Relaxed structures from a DFT study of In on Zn's site next to a vacancy of Se in ZnSe (F-43m)

They can include metastable forms and reference structures, such as a clean host or a free molecule. Learned potentials proposed many of the starting structures, and made any amorphous part.

A periodic cell (InSe127Zn127, charge +3), relaxed in HSE06:
255
Lattice="-11.4021 11.4021 11.4021 11.4021 -11.4021 11.4021 11.4021 11.4021 -11.4021" pbc="T T T"
Zn 11.397 8.55 -8.543
Se 9.976 7.125 -7.126
Se 7.13 9.967 -7.128
Zn 8.555 8.539 -5.699
Zn 5.712 11.352 -5.69
Se 4.277 4.282 -4.274
Se 9.977 4.28 -4.275
Se 7.123 7.127 -4.279
Se 12.824 7.128 -4.282
Se 4.274 9.967 -4.272
Se 9.977 9.976 -4.279
Se 7.127 12.82 -4.275
Zn 2.852 5.707 -2.852
Zn 8.54 5.698 -2.862
Zn 14.238 5.687 -2.882
Zn 11.402 8.548 -2.861
Zn 5.699 2.869 -2.847
Zn 5.703 8.539 -2.847
Zn 8.569 11.378 -2.833
Zn 5.741 14.137 -2.735
Zn 2.79 17.172 -2.73
Se 4.287 1.442 -1.411
Se 9.977 1.428 -1.425
Se 1.432 4.272 -1.432
Se 7.127 4.28 -1.425
Se 12.824 4.278 -1.428
Se 4.276 7.125 -1.426
Se 9.96 7.138 -1.442
Se 1.42 9.97 -1.422
Se 7.123 9.976 -1.425
Se 4.251 12.791 -1.389
Se 1.408 15.667 -1.409
Zn 14.235 2.8 -0.06
Zn 11.351 5.696 -0.051
Zn -0.008 0.008 0.007
Zn 5.697 0.017 0.024
Zn 8.541 2.848 -0.007
Zn 2.85 2.864 0.01
Zn 0.024 5.705 -0.017
Zn 5.696 5.701 -0.002
Zn 8.541 8.548 0
Zn 2.859 8.55 -0.005
Zn 0.007 11.41 -0.008
Zn 5.709 11.374 0.028
Zn 2.845 14.252 0.029
Zn -0.017 17.107 0.024
Se 4.279 -1.419 1.433
Se 9.98 -1.42 1.432
Se 1.431 1.422 1.42
Se 7.13 1.432 1.432
Se 12.825 1.426 1.423
Se 18.539 1.409 1.409
Se -1.409 4.265 1.409
Se 4.278 4.279 1.427
Se 9.974 4.278 1.422
Se 15.7 4.256 1.389
Se 1.433 7.123 1.419
Se 7.12 7.128 1.422
Se 12.796 7.161 1.394
Se 4.271 9.967 1.435
Se 9.971 9.98 1.422
Se 1.42 12.824 1.431
Se 7.123 12.827 1.426
Se -1.432 15.674 1.432
Se 4.274 15.674 1.435
Se 1.419 18.525 1.433
Se -1.422 21.373 1.42
Zn 13.873 5.338 2.471
Zn 14.225 -0.046 2.823
Zn 19.954 -0.029 2.845
Zn 17.034 2.73 2.79
Zn 0.029 2.85 2.845
Zn 11.342 2.8 2.833
Zn 2.862 5.705 2.849
Zn 8.52 5.687 2.836
Zn -2.731 5.77 2.79
Zn 0.046 8.579 2.823
Zn -2.8 11.462 2.833
Zn 5.697 -2.85 2.862
Zn 2.852 0.005 2.859
Zn 8.538 -0.01 2.85
Zn 5.695 2.852 2.852
Zn 5.699 8.546 2.856
Zn 11.334 8.541 2.861
Zn 2.859 11.407 2.852
Zn 8.541 11.402 2.854
Zn 5.703 14.249 2.863
Zn 0.01 14.266 2.85
Zn -2.852 17.109 2.852
Zn 2.849 17.107 2.862
Se 4.277 -4.277 4.276
Se 9.976 -4.276 4.277
Se 15.679 -4.276 4.277
Se 1.435 -1.435 4.271
Se 7.123 -1.428 4.278
Se 12.821 -1.433 4.279
Se -1.389 1.389 4.251
Se 4.277 1.426 4.276
Se 9.96 1.411 4.287
Se 15.674 1.376 4.272
Se 1.435 4.272 4.274
Se 7.12 4.274 4.277
Se 12.791 4.256 4.298
Se -1.376 7.13 4.272
Se 4.276 7.125 4.277
Se 9.94 7.128 4.274
Se -4.257 10.013 4.298
Se 1.433 9.983 4.279
Se 7.12 9.98 4.274
Se -1.411 12.844 4.287
Se 4.276 12.828 4.277
Se -4.274 15.684 4.277
Se 1.427 15.681 4.278
Zn 14.192 2.73 5.633
Zn -2.73 8.612 5.632
Zn 11.4 -5.697 5.701
Zn 17.102 -5.697 5.7
Zn 2.856 -2.856 5.699
Zn 8.55 -2.853 5.695
Zn 14.251 -2.862 5.697
Zn 0.028 -0.028 5.709
Zn 5.701 0.002 5.696
Zn 11.385 -0.024 5.697
Zn -2.735 2.734 5.741
Zn 2.862 2.846 5.703
Zn 8.532 2.847 5.699
Zn 0.05 5.689 5.713
Zn 5.697 5.702 5.7
Zn 11.32 5.711 5.691
Zn 2.862 8.552 5.697
Zn 8.52 8.566 5.715
Zn 0.024 11.419 5.697
Zn 5.696 11.404 5.701
Zn -2.848 14.271 5.699
Zn 2.852 14.254 5.695
Zn -0.002 17.103 5.697
In -5.303 5.302 6.1
Se 7.128 -4.277 7.12
Se 12.829 -4.278 7.123
Se 4.274 -1.422 7.12
Se 9.97 -1.432 7.13
Se 1.426 1.425 7.123
Se 7.122 1.424 7.127
Se 12.811 1.409 7.137
Se -1.418 4.275 7.127
Se 4.275 4.279 7.123
Se 9.967 4.273 7.129
Se 1.435 7.128 7.13
Se 7.12 7.125 7.128
Se 12.791 7.104 7.146
Se -7.104 10.013 7.146
Se -1.409 9.993 7.137
Se 4.278 9.974 7.123
Se 9.974 9.98 7.124
Se -4.273 12.837 7.129
Se 1.432 12.834 7.13
Se 7.127 12.827 7.122
Se 4.277 15.676 7.12
Se 15.558 4.172 7.23
Se -4.172 7.246 7.23
Zn 8.555 -5.699 8.533
Zn 11.412 -2.85 8.538
Zn 5.714 -2.836 8.52
Zn 2.853 -0.001 8.541
Zn 8.554 0.007 8.542
Zn 5.704 2.862 8.54
Zn 2.85 11.392 8.538
Zn 5.699 14.249 8.533
Zn -0.007 14.25 8.541
Zn 11.395 -8.542 8.554
Zn 14.247 -0.029 8.552
Zn 0.024 2.833 8.569
Zn 11.383 2.849 8.553
Zn 2.862 5.699 8.556
Zn 8.533 5.703 8.555
Zn 5.695 8.55 8.55
Zn 0.029 8.557 8.552
Zn 11.342 8.569 8.602
Zn -2.849 11.421 8.553
Zn 8.541 11.409 8.554
Zn -8.57 11.462 8.602
Zn -2.735 5.661 8.668
Zn -5.77 8.612 8.672
Se 4.274 -4.274 9.94
Se 7.129 -7.129 9.967
Se 9.991 -4.287 9.96
Se 1.422 -1.423 9.972
Se 7.124 -1.422 9.974
Se -1.423 1.423 9.979
Se 4.264 1.442 9.96
Se 9.974 1.425 9.977
Se -4.275 4.275 9.984
Se 1.426 4.279 9.977
Se 7.122 4.275 9.978
Se -7.13 7.13 10.026
Se 4.277 7.126 9.976
Se 9.96 7.115 9.991
Se -1.389 7.151 10.013
Se -4.265 9.993 9.993
Se 1.431 9.982 9.98
Se 7.13 9.97 9.97
Se 4.287 12.813 9.96
Zn 5.691 -5.691 11.32
Zn 2.861 -2.861 11.335
Zn 8.602 -2.833 11.342
Zn 8.553 -8.553 11.383
Zn 0.003 -0.003 11.405
Zn 5.706 0.051 11.351
Zn -2.833 2.833 11.426
Zn 2.854 2.861 11.403
Zn 8.554 2.86 11.395
Zn 0.028 5.693 11.43
Zn 5.701 5.705 11.4
Zn 2.852 8.543 11.397
Zn -8.579 8.579 11.448
Zn -2.85 8.557 11.431
Zn 8.538 8.552 11.412
Zn -0.008 11.395 11.394
Zn 5.697 11.378 11.385
Zn -5.69 5.689 11.452
Se 7.146 -4.299 12.791
Se 4.241 -1.394 12.796
Se 9.976 -1.423 12.825
Se 1.422 1.43 12.825
Se 7.124 1.428 12.824
Se -1.425 4.279 12.828
Se 4.274 4.282 12.824
Se -4.272 7.128 12.837
Se 1.435 7.131 12.837
Se 7.123 7.124 12.83
Se 4.279 9.969 12.821
Zn 6.064 -2.471 13.873
Zn 5.714 2.882 14.238
Zn 2.861 0.067 14.263
Zn 0 2.861 14.256
Zn -2.847 5.699 14.265
Zn 2.856 5.703 14.258
Zn -0.005 8.543 14.254
Zn 5.697 8.54 14.252
Se 7.23 -7.23 15.558
Se 1.393 -1.394 15.643
Se -1.442 1.442 15.666
Se 4.274 1.462 15.676
Se -4.279 4.279 15.677
Se 1.422 4.282 15.676
Zn -0.051 0.051 17.108
Zn 5.691 0.082 17.093
Zn -2.862 2.862 17.106
Zn 2.836 2.882 17.117
Zn -5.702 5.702 17.099
Zn 2.471 -2.471 17.466
Se 1.421 1.428 18.526
Se -1.425 4.275 18.524
Se 1.423 -1.423 21.379
Se -1.425 1.425 21.376

A periodic cell (InSe127Zn127, charge +1), relaxed in r2SCAN:
255
Lattice="-11.3332 11.3332 11.3332 11.3332 -11.3332 11.3332 11.3332 11.3332 -11.3332" pbc="T T T"
Se 9.919 9.915 -9.915
Zn 11.335 8.501 -8.497
Zn 8.506 11.331 -8.494
Se 9.917 7.085 -7.082
Se 7.085 9.915 -7.083
Zn 5.667 5.672 -5.666
Zn 8.501 8.5 -5.665
Zn 5.668 11.328 -5.665
Se 12.748 7.085 -4.253
Se 7.077 12.756 -4.256
Se 4.253 4.253 -4.247
Se 9.92 4.252 -4.246
Se 7.086 7.084 -4.247
Se 4.25 9.915 -4.248
Se 9.915 9.921 -4.249
Zn 14.159 5.658 -2.853
Zn 5.666 14.199 -2.866
Zn 5.669 2.84 -2.831
Zn 2.834 5.67 -2.831
Zn 8.5 5.667 -2.833
Zn 5.668 8.5 -2.832
Zn 11.332 8.502 -2.84
Zn 2.839 11.331 -2.827
Zn 8.496 11.34 -2.837
Zn 2.864 16.95 -2.808
Se 4.257 1.422 -1.409
Se 9.92 1.418 -1.413
Se 1.42 4.247 -1.419
Se 7.087 4.252 -1.414
Se 12.754 4.251 -1.413
Se 4.251 7.085 -1.416
Se 9.919 7.089 -1.414
Se 1.418 9.915 -1.414
Se 7.084 9.921 -1.418
Se 4.255 12.769 -1.436
Se 1.411 15.577 -1.406
Zn -0.001 0 0.005
Zn 5.667 -0.001 0.011
Zn 2.831 2.836 0.007
Zn 8.499 2.831 0
Zn 14.163 2.806 -0.021
Zn 0.01 5.665 0.001
Zn 5.662 5.666 -0.001
Zn 11.321 5.66 -0.013
Zn 2.836 8.501 0.002
Zn 8.493 8.502 -0.001
Zn 0.005 11.333 -0.001
Zn 5.663 11.345 -0.012
Zn 2.839 14.16 0.002
Zn 0.001 16.999 0.01
Se 4.25 -1.418 1.42
Se 9.919 -1.418 1.418
Se 15.583 -1.42 1.418
Se 1.418 1.414 1.418
Se 7.085 1.419 1.42
Se 12.753 1.415 1.42
Se 18.422 1.406 1.411
Se -1.406 4.243 1.411
Se 15.622 4.223 1.404
Se 4.251 4.25 1.418
Se 9.92 4.251 1.421
Se 1.42 7.083 1.418
Se 7.08 7.085 1.415
Se 12.76 7.098 1.427
Se -1.416 9.913 1.42
Se 4.253 9.923 1.41
Se 9.921 9.914 1.419
Se 1.418 12.747 1.418
Se 7.084 12.751 1.412
Se -1.419 15.581 1.42
Se 4.25 15.581 1.418
Se 1.418 18.416 1.42
Zn 13.965 5.418 2.632
Zn 5.668 -2.836 2.834
Zn 17.001 -2.834 2.836
Zn 2.832 -0.002 2.836
Zn 8.496 -0.007 2.831
Zn 14.17 -0.007 2.837
Zn 0.002 2.826 2.839
Zn 5.662 2.831 2.835
Zn 11.312 2.806 2.83
Zn 2.834 5.665 2.836
Zn 8.48 5.658 2.826
Zn 0.007 8.496 2.837
Zn 5.661 8.503 2.83
Zn 11.297 8.487 2.846
Zn 2.836 11.331 2.832
Zn 8.493 11.334 2.831
Zn -2.807 11.354 2.83
Zn 0.007 14.17 2.831
Zn 5.668 14.165 2.833
Zn -2.831 17.004 2.835
Zn 2.836 16.998 2.834
Zn 17.049 2.808 2.864
Zn -2.808 5.616 2.864
Se 15.582 -4.251 4.249
Se 12.751 -1.42 4.25
Se 4.25 7.084 4.249
Se 1.42 9.915 4.25
Se 7.08 9.918 4.248
Se 4.251 12.749 4.248
Se 4.249 -4.249 4.25
Se 1.41 -1.41 4.253
Se 7.083 -1.419 4.251
Se -1.436 1.436 4.255
Se 4.248 1.416 4.251
Se 9.911 1.408 4.257
Se 15.584 1.415 4.251
Se 1.418 4.248 4.251
Se 7.079 4.247 4.253
Se 12.737 4.223 4.289
Se -1.415 7.082 4.251
Se 9.894 7.081 4.252
Se -4.224 9.928 4.289
Se -1.409 12.755 4.257
Se -4.247 15.587 4.253
Se 1.418 15.583 4.251
Zn 11.332 -5.663 5.667
Zn 2.83 -2.83 5.661
Zn 8.502 -2.835 5.662
Zn 14.169 -2.834 5.668
Zn -0.012 0.012 5.663
Zn 5.666 0.001 5.663
Zn 11.334 -0.011 5.668
Zn 2.833 2.832 5.668
Zn 8.493 2.83 5.669
Zn 14.197 2.808 5.716
Zn -2.866 2.866 5.666
Zn 0.005 5.665 5.668
Zn 5.661 5.666 5.667
Zn 11.293 5.672 5.661
Zn -2.808 8.469 5.717
Zn 2.834 8.497 5.668
Zn 8.48 8.507 5.675
Zn 0.011 11.332 5.667
Zn 5.662 11.334 5.667
Zn -2.831 14.173 5.669
Zn 2.835 14.164 5.662
Zn -0.001 16.999 5.663
Se 15.595 4.299 7.034
Se -4.298 7.072 7.035
Se 7.086 -4.253 7.079
Se 12.751 -4.251 7.083
Se 4.248 -1.415 7.08
Se 9.914 -1.42 7.085
Se 1.412 1.418 7.084
Se 7.081 1.413 7.087
Se 12.744 1.406 7.089
Se 4.249 4.247 7.086
Se 9.915 4.245 7.088
Se -1.423 4.255 7.077
Se 12.738 7.044 7.109
Se 1.418 7.082 7.085
Se 7.079 7.08 7.086
Se -7.044 9.928 7.11
Se -1.406 9.922 7.09
Se 4.251 9.915 7.083
Se 9.92 9.912 7.082
Se 7.087 12.746 7.081
Se -4.245 12.751 7.088
Se 1.42 12.752 7.085
Se 4.253 15.58 7.079
Zn 11.333 -8.499 8.502
Zn 8.503 -5.67 8.493
Zn 5.675 -2.826 8.48
Zn 11.34 -2.831 8.496
Zn 2.831 0.001 8.493
Zn 8.502 0 8.499
Zn -0.007 2.837 8.496
Zn 5.666 2.833 8.5
Zn 11.336 2.827 8.506
Zn -2.865 5.666 8.468
Zn 2.833 5.665 8.501
Zn 8.493 5.664 8.503
Zn -5.617 8.469 8.525
Zn 0.002 8.494 8.506
Zn 5.662 8.498 8.502
Zn 11.312 8.503 8.526
Zn -2.827 11.33 8.506
Zn 2.831 11.326 8.496
Zn 8.499 11.333 8.502
Zn -8.503 11.354 8.526
Zn 0 14.164 8.499
Zn 5.669 14.163 8.493
Se 7.088 -7.088 9.915
Se 4.252 -4.252 9.895
Se 9.924 -4.258 9.911
Se 1.419 -1.419 9.921
Se 7.082 -1.422 9.92
Se -1.417 1.417 9.916
Se 4.244 1.413 9.92
Se 9.914 1.413 9.92
Se 1.412 4.249 9.915
Se 7.081 4.246 9.92
Se -4.256 4.255 9.91
Se -7.082 7.082 9.918
Se -1.436 7.078 9.898
Se 4.248 7.082 9.917
Se 9.911 7.076 9.924
Se -9.914 9.913 9.917
Se -4.244 9.922 9.927
Se 1.418 9.915 9.919
Se 7.085 9.913 9.914
Se 4.257 12.742 9.911
Zn 8.506 -8.506 11.336
Zn 5.661 -5.661 11.293
Zn 2.846 -2.846 11.297
Zn 8.526 -2.83 11.312
Zn -0.002 0.002 11.331
Zn 5.672 0.011 11.321
Zn -2.837 2.837 11.327
Zn 2.831 2.84 11.332
Zn 8.502 2.834 11.333
Zn -5.666 5.665 11.339
Zn -0.012 5.67 11.321
Zn 5.666 5.67 11.332
Zn -8.496 8.496 11.34
Zn -2.827 8.494 11.336
Zn 2.832 8.497 11.335
Zn 8.496 8.502 11.34
Zn -0.001 11.328 11.333
Zn 5.667 11.323 11.334
Se 7.109 -4.289 12.738
Se -1.418 4.249 12.745
Se 4.248 4.253 12.748
Se 1.41 7.08 12.743
Se 4.236 -1.428 12.761
Se 1.419 1.412 12.752
Se 7.082 1.413 12.755
Se -4.248 7.082 12.751
Se 7.083 7.082 12.751
Zn 5.913 -2.635 13.968
Zn 2.846 0.035 14.179
Zn -0.001 2.84 14.164
Zn 5.675 2.853 14.159
Zn -2.832 5.665 14.166
Zn 2.83 5.672 14.163
Zn 0.002 8.497 14.166
Se 7.034 -7.034 15.595
Se 1.428 -1.428 15.569
Se -1.414 1.413 15.578
Se 4.252 1.438 15.585
Se -4.247 4.247 15.582
Se 1.415 4.253 15.581
Se -1.416 7.082 15.581
In 5.126 -5.122 16.459
Zn -0.012 0.011 17.005
Zn 5.661 0.04 16.994
Zn -2.833 2.833 16.999
Zn 2.826 2.853 17.008
Zn -5.666 5.666 16.994
Zn 2.635 -2.635 17.246
Se 1.421 1.413 18.415
Se -1.414 4.246 18.414
Se -1.414 1.413 21.248

A periodic cell (InSe127Zn127, charge +1), relaxed in HSE06:
255
Lattice="-11.4021 11.4021 11.4021 11.4021 -11.4021 11.4021 11.4021 11.4021 -11.4021" pbc="T T T"
Se 9.978 9.978 -9.975
Zn 11.405 8.558 -8.548
Se 9.979 7.13 -7.123
Se 7.128 9.977 -7.128
Se 7.121 15.668 -7.119
Zn 5.698 5.704 -5.699
Zn 11.405 5.71 -5.699
Zn 8.552 8.557 -5.699
Zn 8.551 14.242 -5.701
Se 9.983 4.277 -4.275
Se 15.678 4.276 -4.275
Se 7.128 7.124 -4.277
Se 12.832 7.126 -4.274
Se 4.284 9.97 -4.285
Se 9.979 9.977 -4.275
Se 7.125 12.824 -4.273
Se 4.273 15.676 -4.273
Zn 5.708 8.55 -2.852
Zn 11.403 8.551 -2.851
Zn 8.556 11.402 -2.852
Zn 5.703 14.255 -2.853
Zn 2.852 17.106 -2.853
Zn 5.698 2.853 -2.847
Zn 11.405 2.852 -2.842
Zn 17.107 2.857 -2.846
Zn 8.552 5.704 -2.848
Zn 14.259 5.706 -2.846
Se 9.979 1.428 -1.421
Se 15.679 1.43 -1.425
Se 1.432 4.266 -1.43
Se 7.128 4.274 -1.427
Se 12.832 4.278 -1.425
Se 4.276 7.123 -1.428
Se 9.978 7.126 -1.426
Se 7.13 9.975 -1.427
Se 4.273 12.824 -1.424
Se 9.976 12.826 -1.423
Se 7.123 15.676 -1.422
Se 4.273 18.526 -1.422
Se 1.423 21.379 -1.423
Zn 5.699 -0.001 0.005
Zn 11.405 0.003 0.007
Zn 17.102 0.002 0
Zn 2.85 2.84 0
Zn 19.952 2.846 -0.001
Zn 8.552 2.853 0.005
Zn 14.263 2.861 0.004
Zn 5.708 5.7 -0.002
Zn 11.403 5.701 0
Zn 2.891 8.559 0.008
Zn 8.557 8.552 0.001
Zn 14.247 8.55 -0.001
Zn 5.721 11.411 -0.008
Zn 2.869 14.272 -0.006
Zn 0.008 17.124 -0.009
Se 4.275 -1.425 1.428
Se 9.978 -1.424 1.426
Se 15.677 -1.423 1.425
Se 1.424 1.423 1.426
Se 7.128 1.424 1.425
Se 12.833 1.431 1.424
Se 18.527 1.425 1.426
Se -1.427 4.274 1.425
Se 4.284 4.267 1.418
Se 9.979 4.276 1.425
Se 15.694 4.292 1.422
Se 1.44 7.099 1.389
Se 7.13 7.124 1.423
Se 12.827 7.125 1.426
Se 4.299 9.976 1.424
Se 9.977 9.978 1.427
Se 1.421 12.824 1.441
Se 7.13 12.83 1.428
Se 4.276 15.679 1.432
Se 1.427 18.533 1.428
Zn 14.251 0.002 2.849
Zn 19.952 0.001 2.849
Zn -0.004 2.845 2.848
Zn 11.403 2.849 2.849
Zn 17.097 2.849 2.846
Zn 14.251 5.695 2.846
Zn 11.402 8.551 2.849
Zn 2.889 11.39 2.838
Zn -0.013 14.292 2.838
Zn 5.7 -2.851 2.852
Zn 11.399 -2.851 2.851
Zn 17.101 -2.845 2.85
Zn 2.849 -0.002 2.852
Zn 8.55 -0.002 2.851
Zn 5.706 2.843 2.854
Zn 2.875 5.671 2.854
Zn 8.556 5.7 2.85
Zn 5.721 8.543 2.86
Zn 8.558 11.405 2.854
Zn 5.709 14.255 2.854
Zn -2.86 17.124 2.86
Zn 2.852 17.112 2.854
Zn 0.221 8.289 3.073
Se 4.277 -4.276 4.281
Se 9.976 -4.277 4.276
Se 1.431 -1.427 4.282
Se 7.125 -1.425 4.276
Se 12.826 -1.424 4.274
Se -1.425 1.423 4.275
Se 4.274 1.425 4.276
Se 9.977 1.425 4.274
Se 15.676 1.425 4.276
Se 1.423 4.276 4.274
Se 7.125 4.279 4.273
Se 12.826 4.274 4.276
Se -1.463 7.099 4.291
Se 4.273 7.128 4.273
Se 9.976 7.129 4.274
Se 15.667 7.121 4.283
Se 1.421 9.992 4.272
Se 7.13 9.979 4.279
Se -1.411 12.824 4.272
Se 4.272 12.826 4.274
Se 1.423 15.674 4.274
Zn 5.705 -5.697 5.708
Zn 8.549 -2.852 5.697
Zn 14.252 -2.851 5.691
Zn 2.861 -2.846 5.712
Zn 0.001 -0.002 5.7
Zn 5.694 -0.004 5.7
Zn 11.398 -0.003 5.695
Zn 17.108 0.003 5.694
Zn 2.852 2.846 5.703
Zn 8.551 2.851 5.691
Zn 14.254 2.852 5.697
Zn 0.003 5.671 5.727
Zn 5.703 5.699 5.703
Zn 11.405 5.707 5.694
Zn 17.097 5.696 5.699
Zn 2.869 8.546 5.721
Zn -2.844 8.559 5.743
Zn 8.556 8.553 5.703
Zn 14.242 8.552 5.701
Zn -0.013 11.39 5.74
Zn 5.709 11.406 5.703
Zn -2.857 14.272 5.721
Zn 2.853 14.256 5.704
Se 9.972 -7.11 7.143
Se 7.131 -4.27 7.133
Se 12.834 -4.281 7.117
Se 4.291 -1.429 7.143
Se 9.975 -1.426 7.125
Se 1.424 1.425 7.125
Se 7.12 1.433 7.116
Se 12.825 1.424 7.126
Se -1.433 4.267 7.135
Se 4.273 4.278 7.125
Se 9.969 4.284 7.118
Se -4.279 7.123 7.128
Se 1.421 7.128 7.124
Se 7.123 7.129 7.125
Se 12.824 7.125 7.129
Se -7.136 9.97 7.135
Se -1.427 9.976 7.15
Se 4.276 9.984 7.128
Se 9.976 9.979 7.127
Se -4.275 12.824 7.124
Se 1.423 12.826 7.123
Se 7.126 12.832 7.128
Se -7.125 15.676 7.125
Zn 14.25 -5.706 8.547
Zn 11.371 -2.9 8.526
Zn 2.848 -0.004 8.546
Zn 8.501 -0.031 8.526
Zn 14.278 0.004 8.522
Zn 5.695 2.848 8.547
Zn 11.405 2.876 8.522
Zn 8.552 -5.673 8.58
Zn 5.728 -2.85 8.58
Zn 0.002 2.843 8.557
Zn -2.853 5.7 8.559
Zn 2.852 5.699 8.555
Zn 8.549 5.709 8.55
Zn -5.703 8.55 8.559
Zn 0.008 8.543 8.573
Zn 5.703 8.553 8.554
Zn 11.401 8.557 8.55
Zn -8.56 11.405 8.557
Zn -2.86 11.411 8.573
Zn 2.852 11.406 8.56
Zn 8.55 11.404 8.551
Se 12.842 -1.462 9.949
Se 9.939 1.441 9.95
Se 9.976 -9.977 9.976
Se 7.131 -7.12 9.983
Se 4.281 -4.27 9.982
Se 9.967 -4.234 10.018
Se 1.424 -1.425 9.976
Se 7.167 -1.434 10.018
Se 4.265 1.433 9.972
Se 1.422 4.279 9.976
Se 7.123 4.277 9.974
Se 12.824 4.274 9.978
Se -1.428 7.124 9.981
Se 4.273 7.129 9.975
Se 9.974 7.131 9.975
Se -4.279 9.975 9.981
Se 1.427 9.979 9.981
Se 7.125 9.979 9.976
Se -7.124 12.824 9.976
Zn 11.624 0.222 11.139
Zn 11.399 -11.401 11.402
Zn 5.729 -5.673 11.403
Zn 11.37 -5.727 11.353
Zn 0 -0.002 11.402
Zn 5.675 -0.031 11.353
Zn -2.846 2.853 11.403
Zn 2.839 2.851 11.402
Zn 8.559 2.892 11.41
Zn -5.699 5.704 11.403
Zn -0.001 5.7 11.407
Zn 5.699 5.709 11.401
Zn -8.55 8.557 11.403
Zn -2.851 8.552 11.409
Zn 2.852 8.553 11.407
Zn 8.551 8.558 11.403
In 9.073 -2.328 11.923
Se 7.167 -4.234 12.818
Se 4.274 -1.426 12.827
Se 1.423 1.425 12.829
Se 7.098 1.441 12.791
Se -1.426 4.276 12.83
Se 4.266 4.284 12.821
Se 9.975 4.299 12.827
Se -4.277 7.126 12.83
Se 1.423 7.129 12.827
Se 7.123 7.131 12.825
Zn 8.501 -5.727 14.222
Zn 5.675 -2.9 14.222
Zn 2.844 -0.003 14.25
Zn -0.003 2.849 14.255
Zn 5.671 2.876 14.256
Zn -2.852 5.701 14.255
Zn 2.843 5.707 14.256
Zn 8.288 0.222 14.475
Se 7.098 -1.462 15.693
Se 1.423 -1.424 15.678
Se -1.428 1.431 15.684
Se 4.275 1.424 15.676
Se -4.276 4.278 15.683
Se 1.424 4.274 15.678
Se 7.127 4.274 15.675
Se 4.278 7.125 15.675
Zn -0.003 0.002 17.102
Zn 5.671 0.004 17.129
Zn -2.847 2.861 17.114
Zn 2.845 2.852 17.105
Zn -0.005 5.695 17.102
Se 1.424 1.425 18.527
Zn -0.005 2.849 19.948
